Simulation summary

formula & system & functional & remark & thermochemical threshold energy at 0 K [eV] \\
\hline
the gas-phase dissociative ionization e⁻ + InMeF → InMe + F⁺ + 2 e⁻ & - & PBE0-D3(BJ)//ωB97X-D3(BJ) & not checked against measurements & 21.05 \\
dissociative electron ionisation of an isolated SnF(NH2) molecule into SnF⁺, neutral NH2 and 2 outgoing electrons & - & PBE0-D3(BJ)//ωB97X-D3(BJ) & not checked against measurements & 10.54 \\
the gas-phase dissociative ionization e⁻ + Ta(NtBu)Br3 → Ta(NtBu)Br2 + Br⁺ + 2 e⁻ & - & B2GP-PLYP-D3(BJ)//ωB97X-D3(BJ) & not checked against measurements & 16.09 \\
reaction ReO2H(g) + e⁻ → Re(O)H⁻(g) + O(g) & - & ωB97M-V//ωB97X-D3(BJ) & not checked against measurements; a ground state's spin is unsure & 5.27 \\
the gas-phase ion-pair formation e⁻ + Hf(OMe)4(NHMe2) → Hf(OMe)4⁻ + HNMe2⁺ + e⁻ & - & r²SCAN-D4//ωB97X-D3(BJ) & not checked against measurements & 9.31 \\
reaction BH(AsH3)(g) + e⁻ → BH(g) + AsH3⁺(g) + 2e⁻ & - & r²SCAN-D4//ωB97X-D3(BJ) & not checked against measurements; a ground state's spin is unsure; a species has a lower, rearranged form; the neutral has a lower form & 10.76 \\
O⁺ fragment ion production via e⁻ + HfO(OH) → Hf(OH) + O⁺ + 2e⁻ in the gas phase & - & PBE0-D3(BJ)//ωB97X-D3(BJ) & not checked against measurements & 21.22 \\
electron-induced fragmentation of gas-phase TiBr into Br⁺, a neutral titanium atom and 2 outgoing electrons & - & ωB97M-V//ωB97X-D3(BJ) & not checked against measurements; includes a large, rough spin-orbit shift; a ground state's spin is unsure & 15.32 \\
gas-phase dissociative electron attachment e⁻ + SiEtF → SiEt + F⁻ & - & CCSD(T)//ωB97X-D3(BJ) & not checked against measurements & 2.96 \\
H⁺ fragment ion production via e⁻ + WHCl2 → WCl2 + H⁺ + 2e⁻ in the gas phase & - & r²SCAN-D4//ωB97X-D3(BJ) & not checked against measurements; a ground state's spin is unsure & 16.56 \\
gas-phase dissociative ionization e⁻ + SiMe2(OH)2 → SiMe2(OH) + OH⁺ + 2 e⁻ & - & ωB97M-V//ωB97X-D3(BJ) & not checked against measurements & 18.77 \\
dissociative electron ionisation of isolated In(SiH3) (products: In, SiH3⁺, 2 e⁻) & - & ωB97M-V//ωB97X-D3(BJ) & not checked against measurements & 10.04 \\
gas-phase dissociative ionization e⁻ + Ge(OH)(OiPr) → Ge(OiPr)⁺ + OH + 2 e⁻ & - & PBE0-D3(BJ)//ωB97X-D3(BJ) & not checked against measurements & 10.72 \\
dissociative attachment process e + AsO2Cl → Cl⁻ + AsO2 in the gas phase & - & ωB97M-V//ωB97X-D3(BJ) & not checked against measurements & -1.00 \\
dissociative electron ionisation of an isolated TiCl(NH3) molecule into TiCl⁺, neutral NH3 and 2 outgoing electrons & - & CCSD(T)//ωB97X-D3(BJ) & not checked against measurements; a ground state's spin is unsure & 8.08 \\
gas-phase dissociative electron attachment e⁻ + NHiPr → NiPr + H⁻ & parent molecule: isopropylaminyl radical & PBE0-D3(BJ)//ωB97X-D3(BJ) & not checked against measurements & 2.97 \\
gas-phase dissociative ionization e⁻ + ZnCl2(SMe2) → ZnCl(SMe2) + Cl⁺ + 2 e⁻ & - & B2GP-PLYP-D3(BJ)//ωB97X-D3(BJ) & not checked against measurements & 17.43 \\
dissociative attachment process e + RuO2H → O⁻ + Ru(O)H in the gas phase & - & PBE0-D3(BJ)//ωB97X-D3(BJ) & not checked against measurements & 3.53 \\
S⁺ fragment ion production via e⁻ + MnS2 → MnS + S⁺ + 2e⁻ in the gas phase & - & CCSD(T)//ωB97X-D3(BJ) & not checked against measurements & 13.07 \\
dissociative attachment process e + MoO2I2 → I⁻ + MoO2I in the gas phase & - & B2GP-PLYP-D3(BJ)//ωB97X-D3(BJ) & not checked against measurements & 0.29 \\
gas-phase dissociative ionization e⁻ + RuCp → Ru⁺ + Cp + 2 e⁻ & - & PBE0-D3(BJ)//ωB97X-D3(BJ) & not checked against measurements; an atom's spin-orbit lowering may be too small & 10.39 \\
dissociative attachment process e + SiFI2 → F⁻ + SiI2 in the gas phase & - & ωB97M-V//ωB97X-D3(BJ) & not checked against measurements & 1.26 \\
gas-phase dissociative electron attachment e⁻ + MoO2Cl(OiPr) → MoOCl(OiPr)⁻ + O & - & r²SCAN-D4//ωB97X-D3(BJ) & not checked against measurements & 5.32 \\
the gas-phase dissociative ionization e⁻ + Nb(NtBu)H2 → Nb(NtBu)H⁺ + H + 2 e⁻ & - & CCSD(T)//ωB97X-D3(BJ) & not checked against measurements; some of this molecule's thresholds have a large triples correction & 9.56 \\
gas-phase dissociative electron attachment e⁻ + InCl2(NMe2) → InCl2⁻ + NMe2 & - & PBE0-D3(BJ)//ωB97X-D3(BJ) & not checked against measurements & -1.01 \\
gas-phase dissociative electron attachment e⁻ + nPrOH → nPr + OH⁻ & parent molecule: 1-propanol & ωB97M-V//ωB97X-D3(BJ) & not checked against measurements & 2.27 \\
reaction Ni(NH2)2(g) + e⁻ → Ni(NH2)⁻(g) + NH2(g) & - & r²SCAN-D4//ωB97X-D3(BJ) & not checked against measurements; a ground state's spin is unsure & 2.59 \\
dissociative attachment process e + SiH3F → H⁻ + SiH2F in the gas phase & - & B2GP-PLYP-D3(BJ)//ωB97X-D3(BJ) & not checked against measurements & 3.40 \\
gas-phase ion-pair formation e⁻ + GaF3(thf) → GaF3⁻ + THF⁺ + e⁻ & thf: tetrahydrofuran & B2GP-PLYP-D3(BJ)//ωB97X-D3(BJ) & not checked against measurements & 9.01 \\
the gas-phase ion-pair formation e⁻ + Ta(NEt2) → Ta⁻ + NEt2⁺ (rearranged) + e⁻ & - & ωB97M-V//ωB97X-D3(BJ) & not checked against measurements; an atom's spin-orbit lowering may be too small & 8.67 \\
the gas-phase dissociative electron attachment e⁻ + PtBr2(CO) → PtBr2⁻ + CO & - & r²SCAN-D4//ωB97X-D3(BJ) & not checked against measurements & -1.43 \\
gas-phase dissociative ionization e⁻ + SiH3(SMe) → SiH2(SMe) + H⁺ + 2 e⁻ & - & PBE0-D3(BJ)//ωB97X-D3(BJ) & not checked against measurements & 17.22 \\